Task: estimate the r²SCAN-L result for CuCdTi₄ (Cmmm).
Answer: density of states N(E) averaged over approximately EF ± 0.4 eV 0.964 states/eV per atom

Q: What does MACE-MPA-0 (machine-learned potential) give for the (100) surface of Mg3S2Se (Immm) (3.7 Å film)?
A: The surface energy is 0.5 J m-2.

Q: What does hybrid DFT (HSE06) give for a neutral Te vacancy (next to 4 Zn) in Zn₂MgSe₂Te (P3m1) (48-site supercell, all Δμ = 0 relative to the elemental phases)?
A: The E_form is 3.1 eV.

Task: estimate the BEEF-vdW result for a neutral Rh vacancy in ZrIrRhIn (I-4m2) (32-atom cell, from the pure elements) (remark: doubtful: it includes the strain energy of another functional's geometry).
Answer: E_form 1.7 eV

Q: What does HSE03 give for a ZnNiPd₂Sc₄(112̄0) slab (R3̄m) (film 11.5 angstroms in thickness)?
A: The density of states N(E) averaged over approximately EF ± 0.2 eV is 0.658 states/eV per atom.

Task: estimate the HSE12 result for the (100) surface of Y5SiSe5 (C2/m) (18.2 Å film) (remark: doubtful: it includes the strain energy of another functional's geometry).
Answer: surface energy 1.3 J m-2

Q: What does hybrid DFT (HSE06) give for an Ag atom occupying an Ir lattice site in D019 Ir₃W (on 1 of 18 sublattice sites)?
A: The density of states N(E) averaged over approximately EF ± 0.4 eV is 0.438 states/eV per atom.

Q: What does MACE-MPA-0 (machine-learned potential) give for a SnFe₂U₂(100) slab (P4/mbm) (film 10.8 angstroms in thickness)?
A: The surface energy is 1.4 J m-2.

Q: What does PBEsol+DMFT give for NiPtPdCo₆ (Cm)?
A: The long-time d-shell moment in the paramagnet (maximum over sites) is 1.028 μB, the max. d-shell μ_inst is 1.699 μB and the quasiparticle mass renormalization is 2.510.

Task: estimate the DFT (PBEsol) result for Cu₈Ca₄SiGeAs₆ (I4̄2m).
Answer: mean atomic volume 17 Å3/atom

Q: What does WC give for a two-dimensional structure of AuAgCl₄?
A: The ionization energy is 6.7 eV.

Q: What does PET-OMAD-S (machine-learned potential) give for WMoBa₃O₉ (R3c)?
A: The compression modulus is 75 GPa.